Computed values

* reconstructed OH-terminated amorphous SiO2, one impact of a neutral 25 eV Ar atom, perpendicular impact on a slab at 0 K, lateral offsets of 1.06 Å from O lying 2.2 Å below the uppermost host atom and 1.50 Å from Si lying 2.4 Å below it, depth negative above that atom: r2SCAN molecular dynamics (remark: one trajectory, not a mean; a learned potential made the glass) distance from the projectile to its nearest atom (at 36 fs) 2.03 Å, distance from the projectile to its nearest atom (at 46.5 fs) 1.98 Å, distance from the projectile to its nearest atom (at 87 fs) 2.34 Å, distance from the projectile to its nearest atom (at 147 fs) 2.32 Å, distance from the projectile to its nearest atom (at 180 fs) 2.27 Å, distance from the projectile to its nearest atom (at 229.5 fs) 3.86 Å